Calculated properties

Formula	Symmetry	Method	ε′(633 nm)	Imaginary part of the dielectric constant at a wavelength of 633 nm
orthorhombic Pt3Zn2Al	Cmmm	r2SCAN	-5.4	11